First-principles data

[r²SCAN+rVV10//rev-vdW-DF2] reaction Co(cyclo[C(CHCH3)CHCHCHCH])(EtCp)* → Co(EtCp)* + cyclo[C(CHCH3)CHCHCHCH]* on Si-terminated CoSi2(111) (remark: the same calculation in rev-vdW-DF2 missed its lab check; the saddle is mainly another motion than the bond's breaking): barrier height from the adsorbed reactant to the transition state = 1.85 eV
[RPBE] Mo (molybdenum) (Im-3m, no. 229), hydrostatic tensile loading (remark: not checked against measurements; in r2SCAN an instability sets in before the peak): theoretical isotropic tensile strength σ_th (first peak in true stress) = 40.6 GPa, average linear strain (engineering) at peak stress = 16 %
[r2SCAN] aluminum-doped ZrO2 in the polar Pca2_1 phase, Al on 6.25% of cation sites with compensating V_O on 1.56% of O sites, (001) layer under equibiaxial strain of 0%, one Zr30Al2O63 special quasi-random cell, domain-wall-free switching through Pbcm with oxygen displaced across the cation layers (remark: not checked against measurements): energy barrier to polarisation reversal, ΔE_b = 146.6 meV per formula unit, ΔE between final and initial polarization states, E_final − E_initial, with dopants kept on their original sites = 15.3 meV per formula unit, spontaneous polarization P_s (half the switched charge along c) = 75.0 μC/cm²
[rev-vdW-DF2] splitting of surface-bound OH into hydrogen and oxygen adatoms on the (0001) face of ruthenium precovered with 5.9 iodine atoms per square nanometer, surface cell area 1.02 nm² (remark: this method missed its lab check on clean surfaces' barriers): barrier height from the adsorbed reactant to the transition state = 1.25 eV, transition-state energy relative to the separately adsorbed products = 1.47 eV, ΔΔE_TS (covered − clean, each vs. gas phase) = 0.72 eV
[LDA on r²SCAN+rVV10 geometries] parallel-plate capacitor of wurtzite-type AlN(0001) with both Mo(110) plates grounded, t_FE = 8 cation layers, Mo (bcc) strained to the FE, abrupt interfaces, single domain (remark: not checked against measurements): E_z in the film (+z along the out-of-plane polarization) = 3.3 MV/cm
[r²SCAN-D4//ωB97X-D3(BJ)] dissociative electron ionization of gaseous Pd(allyl) to the allyl cation, a neutral palladium atom and 2 electrons (remark: not checked against measurements): thermodynamic threshold (T = 0 K) = 10.28 eV
[PBEsol on r²SCAN+rVV10 geometries] freestanding (0001)-oriented film of wurtzite AlN (P63mc, 6 cation layers thick), 2×2 supercell, 4 NH2⁻ adsorbed on the positive surface and as many H⁺ on the negative surface per 33 Å² cell (remark: not checked against measurements; unsure, as the film's gap is nearly or fully closed in r2SCAN+rVV10; includes the effect of the field from its faces' net charge): slab energy in excess of the bulk crystal and free NH3 at 0 K, divided by the total area of both surfaces = 0.851 J m-2, formation energy from bulk wurtzite (P63mc) and free NH3 molecules at 0 K = 147.4 meV per cation, reaction energy relative to the bare film per pair of charges added to the surfaces, with uptake of NH3 (negative if favorable) = -2.872 eV
[r²SCAN+rVV10] Cu6/Al(111), most stable three-dimensional or standing geometry: shortest Cu-Cu distance in the cluster = 2.32 Å, minimum distance to surface Al atoms = 2.36 Å, Hirshfeld-partitioned net spin moment on the supported cluster = 0.0 μB, metal–support adhesion energy of the whole cluster, with the free cluster held in its adsorbed shape (positive if bound) = 9.54 eV
[LAK on r²SCAN geometries] amorphous In-Ga-Zn oxide (In:Ga:Zn = 4:1:1), In atom (bonded to 5 O; to 6 O without the defect; 2.65 Å from the defect) at an O vacancy (charge +2; the missing O was bonded to 3 In and 1 Zn; nearest metals In at 2.4 Å, In at 2.6 Å, Zn at 2.6 Å, In at 2.7 Å and In at 3.3 Å) (remark: such values missed their lab check, which had only other elements; a learned potential made the glass): C_Q(¹¹⁵In) = 222 MHz
[rev-vdW-DF2] TiI2 on the Si-terminated (111) surface of C54-phase TiSi2: d_min(Ti–Si), adsorbate Ti to surface Si = 2.63 Å, shortest Ti_ads–Ti_surf distance = 2.74 Å, d_min(I–Ti), adsorbate I to surface Ti = 3.05 Å, maximum Ti-I bond length within the adsorbate = 2.80 Å
[r²SCAN+rVV10] NH3 adsorbed at the bare (001) face of β-Mo2N, molecular adsorption, coverage 0.69 nm⁻² (remark: the surface is metastable, as it has a lower form): net Bader charge of the adsorbate = 0.07 e, adsorption-induced work function change = -0.51 eV
[transition-state theory on r²SCAN+rVV10] bare TiN(100), MoO2Cl2 adsorbed on a full inhibitor layer of hexamethyldisilazane (bound by SiMe3(NHSiMe3) → Si2C6H18N* + ½ H2; 1.7 per nm²), 1.78 nm² cell, gas at 10 Pa (remark: not checked against measurements; its electronic state is in doubt; with estimated vibrations): log10 of the equilibrium fractional coverage by the intact molecule at 400 °C, ignoring reactions = 0.0
[PBE0-D3(BJ)/SMD//B3LYP-D4] the aqueous cleavage of the Ga-Sb bond of Ga(OH)2(H2O)-SbH2 (a cluster model of GaSb) by HF, 3 further explicit waters, etchant at 1 mol/L, a path on which the metal first binds the new group (remark: this method missed its lab check; the change with temperature is unreliable; the metal has fewer neighbors than in many solids, so may react far more easily than its film; the metal may hold too few waters; ωB97M-V's barriers on metals are below measured ones): log10 of the Eyring rate constant per bond (s⁻¹) at 80 °C and 1 M etchant = -3.1
[r²SCAN+rVV10] adsorbed N2O on the hydroxylated (-111) surface of monoclinic HfO2, with 2.3 terminal and 2.3 bridging OH groups per nm², molecular adsorption, coverage 0.76 nm⁻²: d_min(O_ads-Hf_surf) = 2.50 Å, maximum change in N–O bond length upon adsorption = 0.013 Å, largest change in d(N–N) from the free to the adsorbed molecule = -0.009 Å
[LDA] wurtzite AlN with Zn on 25% of the cation sites and Hf on 25% of the cation sites, stress-free, one quasi-random Al24Zn12Hf12N48 cell, uniform polarization reversal through the layered hexagonal structure (remark: not checked against measurements): energy barrier to polarisation reversal, ΔE_b = 89.0 meV per formula unit, ΔE between final and initial polarization states, E_final − E_initial, with dopants kept on their original sites = -6.8 meV per formula unit, spontaneous polarization P_s (half the switched charge along c) = 110.2 μC/cm²
[rev-vdW-DF2] decomposition of adsorbed Al(iPr-amd)(C2H5) to adsorbed Al(C2H5) and adsorbed N,N'-diisopropylacetamidinate on the NiAl(110) surface terminated by both aluminum and nickel, iPr-amd: N,N'-diisopropylacetamidinate (remark: this method puts whole depositions too far uphill): Δ_rE for separately adsorbed species = 0.43 eV
[r²SCAN+rVV10] CoO(100) at zero adsorbate coverage, ligand transfer O* + SF4 → O-SF3* + F*, which hands F to a top Co atom (originally bonded to 5 O), 1.42 nm² surface cell (remark: not checked against measurements): reaction energy from the separated reactants to the product = -1.23 eV, product energy relative to the isolated reactants, at the most favourable site found = -1.60 eV
[r2SCAN] O at the Σ9 (221)[1-10] symmetric tilt grain boundary in fcc Ir, one solute atom per 0.89 nm² (remark: only its sign was checked against measurements): Rice-Wang change in work of separation per solute atom, solute at its most stable site on either fracture surface (negative if embrittling) = -3.46 eV, ΔW_sep (solute at its lowest-energy fracture-surface site) = -0.62 J m-2
[HSE06 on r²SCAN+rVV10 geometries] polar orthorhombic (Pca21) Hf0.5Zr0.5O2 with Sc on 12.5% of the cation sites and Ta on 12.5% of the cation sites, stress-free, one quasi-random Hf12Zr12Sc4Ta4O64 cell, uniform polarization reversal through the tetragonal structure (remark: not checked against measurements): energy barrier to polarisation reversal, ΔE_b = 65.1 meV per formula unit
[ωB97M-V/SMD//B3LYP-D4] H3O⁺-assisted Si–C bond cleavage by HF in the low-k organosilicate cluster model SiF3-CH3 in aqueous solution, 1 M pre-complexed etchant, +3 explicit H2O, associative route (remark: this method missed its lab check): relative Gibbs energy of the pre-reactive complex (25 °C, separated reactants as zero) = 32.8 kJ/mol, ΔG of TS1 for Si-F bond formation at 25 °C with respect to the separate reactants = 51.2 kJ/mol, free energy of the adduct intermediate relative to the isolated reactants at 25 °C = 44.5 kJ/mol, Gibbs energy of the second transition state relative to the separated reactants (Si-O forms, Si-C breaks and H transfer, 25 °C) = 151.5 kJ/mol, Gibbs energy ΔG of the post-reactive complex relative to the reactants at infinite separation (25 °C) = -46.5 kJ/mol
[LAK on r²SCAN geometries] Si-doped InAs (F-43m, 2.8×10²⁰ cm⁻³, 1.56% of In sites substituted), neutral dopant repeated periodically, cell clamped at the dopant-free r2SCAN+rVV10 lattice, SO coupling ignored (remark: not checked against measurements): ratio of doped to pristine band group velocity at the Fermi level, with supercell folding corrected for = 0.98, spectral weight of the unfolded band at the Fermi surface = 89 %, Si band character at E_F = 4.3 %, percentage contribution of the replaced atom to the undoped band at the Fermi level = 0.9 %
[HSE06 ΔSCF on r²SCAN geometries] non-crystalline In-Ga oxide of metal composition In:Ga = 3:1, In atom (neighbours O at 2.12, 2.13, 2.27 and 2.34 Å; H at 1.69 Å; nearest metal In at 3.23 Å; 1.69 Å from the defect) at interstitial H (charge -1; as H on metal; nearest metals In at 1.7 Å, Ga at 2.3 Å, In at 3.0 Å, Ga at 3.2 Å and Ga at 3.2 Å) (remark: not checked against measurements; a learned potential made the glass; the structure isn't a minimum in HSE06; usually not the lowest form at this charge; includes a lasting rearrangement of the glass; without the cell's charged background, about 0.2 eV higher per unit of positive charge): In 3d core-level shift (CLS) from the mean In binding energy in the pristine film = 0.04 eV
[HSE06] α-quartz silica, P-vacancy pair (P_Si–Va_O), charge 0, spin 1/2, about C1 symmetry, nucleus: O with 1 P at 1.60 Å and 1 Si at 1.63 Å, 3.13 Å from the atom with the most spin: ¹⁷O principal hyperfine coupling constant (smallest in magnitude) = 2.35 MHz, principal component of A(¹⁷O) with the second-largest magnitude = 10.5 MHz, ¹⁷O principal hyperfine coupling constant (largest in magnitude) = 13.5 MHz, A_iso^core(¹⁷O) = 1.11 MHz
[HSE06-D3(BJ)//r²SCAN+rVV10] hydroxylated In2O3 (bixbyite) (111), 3.4 bridging OH/nm^2, reaction O-H* + O-Sn(NMe2)3* → (O)2Sn(NMe2)2* + HNMe2 (later ligand exchange; following O-H* + Sn(NMe2)4 → O-Sn(NMe2)3* + HNMe2; the grafted Sn is bonded to one O of the surface), 1.78 nm² surface cell (remark: not checked against measurements): energy of reaction to the separated products, best of the sites examined = 2.31 eV, ΔE(ads. products), pre-desorption reaction energy = 1.18 eV